DFT results

## polar Pca2₁ ZrO₂ containing Ba on 6.25% of cation sites together with compensating O-site vacancies on 3.12% of O sites, coherently strained (001) film, -2% biaxial, disorder represented by one Zr₃₀Ba₂O₆₂ quasirandom cell, single ferroelectric domain, 1-axis long, 3-axis parallel to the fluorite-referenced polarization
r2SCAN results
remark: not checked against measurements; functionals disagree widely
piezoelectric constant d33,f of a clamped film (along its normal): -2.60 pm/V

## polar Pca2₁ ZrO₂ containing Ca on 3.12% of cation sites together with compensating O-site vacancies on 1.56% of O sites, coherently strained (001) film, 0% biaxial, disorder represented by one Zr₃₁CaO₆₃ quasirandom cell, single ferroelectric domain, 1-axis long, 3-axis parallel to the fluorite-referenced polarization
r2SCAN results
remark: not checked against measurements
piezoelectric constant d33,f of a clamped film (along its normal): -3.44 pm/V

## polar orthorhombic (Pca21) HfO2 with Be on 3.12% of the cation sites and compensating vacancies on 1.56% of the O sites, (001) film at 0% biaxial strain, one quasi-random Hf31BeO63 cell, single domain, axis 1 the long one and 3 along the polarization as counted from fluorite
r2SCAN results
remark: not checked against measurements
piezoelectric constant d33,f of a clamped film (along its normal): -4.21 pm/V

## wz-AlN with a cation-site Y concentration of 16.7%, (0001) film, biaxial strain ε = +2%, one Al₄₀Y₈N₄₈ quasirandom cell, no domain walls
r2SCAN results
remark: the same calculation in r2SCAN+rVV10 missed its lab check
piezoelectric constant d33,f of a clamped film (along its normal): 8.13 pm/V